[RPBE//rev-vdW-DF2] reaction Ir(CH2CHCHCH2)Cp(g) + 47/2 H2O2(g) → Ir(s) + 9 CO2(g) + 29 H2O(g) (remark: this method missed its lab check, putting depositions too far uphill): ZPE-uncorrected reaction energy (electronic energies only) = -76.10 eV, ΔG at 200 °C with each gas at 1 bar = -85.19 eV, ΔG at 300 °C with each gas at 1 bar = -87.00 eV, ΔG at 400 °C with each gas at 1 bar = -88.75 eV
[optB88-vdW//rev-vdW-DF2] reaction MoO2I2(g) + H2(g) → Mo(s) + O2(g) + 2 HI(g) (remark: this method missed its lab check, putting depositions too far uphill): ZPE-uncorrected reaction energy (electronic energies only) = 5.68 eV, ΔG at 200 °C with each gas at 1 bar = 4.97 eV, ΔG at 300 °C with each gas at 1 bar = 4.83 eV, ΔG at 400 °C with each gas at 1 bar = 4.70 eV
[rev-vdW-DF2] the reaction Ru(PhEt)(chd)(g) → Ru(s) + 5/6 cyclo[C(CHCH2)CHCHCHCHCH](g) + C6H6(g) + 4/3 CH4(g), PhEt: ethylbenzene, chd: 1,3-cyclohexadiene (remark: this method missed its lab check, putting depositions too far uphill): ZPE-uncorrected reaction energy (electronic energies only) = -1.07 eV, ΔG at 200 °C with each gas at 1 bar = -2.88 eV, ΔG at 300 °C with each gas at 1 bar = -3.22 eV, ΔG at 400 °C with each gas at 1 bar = -3.57 eV
[r2SCAN+rVV10//rev-vdW-DF2] reaction Rh(cod)Cp(g) + 1/2 CH3OH(g) → Rh(s) + cod(g) + CpH(g) + 1/2 HCHO(g), cod: 1,5-cyclooctadiene (remark: this method missed its lab check, putting depositions too far uphill): ZPE-uncorrected reaction energy (electronic energies only) = 1.02 eV, ΔG at 200 °C with each gas at 1 bar = 0.04 eV, ΔG at 300 °C with each gas at 1 bar = -0.14 eV, ΔG at 400 °C with each gas at 1 bar = -0.33 eV